First-principles data

formula; symmetry; case; method; result
ordered Ga₀.₇₅Al₀.₂₅As; Amm2, no. 38; substitutional Ge impurity at the Al site, 1 in 4; DFT-PBE; "cell length a 4.108 Å; cell parameter along the b axis 8.152 Å; unit cell dimension c 11.54 Å; average bond length at the dopant site (4 nearest neighbors) 2.548 Å; change in cell volume per atom 1.126 %"
Bi1 Sb3 Se3 Te3; Cm, no. 8; -; PBE+D3(BJ); "cell length a 19.67 Å; cell parameter along the b axis 4.179 Å; unit cell dimension c 7.234 Å; calculated density 6.720 g/cm3; mean nearest-neighbor separation 2.885 Å; angle β between the conventional lattice vectors a and c 97.11 deg"
N2 Nb1 Zr1; P-6m2, no. 187; -; DFT-PBE; "cell length a 3.070 Å; unit cell dimension c 5.571 Å; calculated density 7.748 g/cm3; mean nearest-neighbor separation 2.236 Å; shortest interatomic distance d_min 2.217 Å"
TiNbAl6; Cmmm; Mo substituting for Nb, 1 in 4; DFT-PBEsol; "cell length a 5.387 Å; cell parameter along the b axis 8.528 Å; unit cell dimension c 5.383 Å; average bond length at the dopant site (12 nearest neighbors) 2.790 Å; change in cell volume per atom -0.874 %"